Simulation summary

Calculations on a free-standing (001) film of 6 cation layers cut from polar orthorhombic (Pca21) Hf0.5Zr0.5O2 (polar axis c, Hf and Zr in alternate planes, with 1 HF taken up on each face per 26 Å² cell, faces named by its polarization as cut) with r2SCAN+rVV10 (remark: not checked against measurements; the film left that phase as it relaxed, and what it became depends on the search) yield an interlayer relaxation between cation layers 1 and 2 relative to the bulk (numbered from the positive polar surface) of 4.0 %, an interlayer relaxation between cation layers 2 and 3 relative to the bulk (numbered from the positive polar surface) of 4.2 %, an interlayer relaxation between cation layers 3 and 4 relative to the bulk (numbered from the positive polar surface) of 4.2 %, an interlayer relaxation between cation layers 4 and 5 relative to the bulk (numbered from the positive polar surface) of 4.2 % and an interlayer relaxation between cation layers 5 and 6 relative to the bulk (numbered from the positive polar surface) of 4.3 %.
Calculations on a free-standing (001) slab of polar orthorhombic (Pca21) HfO2 with 6 cation layers (polar axis [001], 2 H2O added to each side of the 26 Å² surface cell, positive and negative refer to the as-cut polarization) with r2SCAN+rVV10 (remark: not checked against measurements; the film left that phase as it relaxed, and what it became depends on the search) yield an interlayer relaxation between cation layers 1 and 2 relative to the bulk (numbered from the positive polar surface) of 9.7 %, an interlayer relaxation between cation layers 2 and 3 relative to the bulk (numbered from the positive polar surface) of -7.7 %, an interlayer relaxation between cation layers 3 and 4 relative to the bulk (numbered from the positive polar surface) of 11.4 %, an interlayer relaxation between cation layers 4 and 5 relative to the bulk (numbered from the positive polar surface) of -7.9 % and an interlayer relaxation between cation layers 5 and 6 relative to the bulk (numbered from the positive polar surface) of 10.3 %.
With r2SCAN+rVV10, we obtain for a free-standing (001) slab of polar orthorhombic (Pca21) ZrO2 with 6 cation layers (polar axis [001], 1 H2O added to each side of the 27 Å² surface cell, positive and negative refer to the as-cut polarization) (remark: not checked against measurements; the film left that phase as it relaxed, and what it became depends on the search) an interlayer relaxation between cation layers 1 and 2 relative to the bulk (numbered from the positive polar surface) of 3.7 %.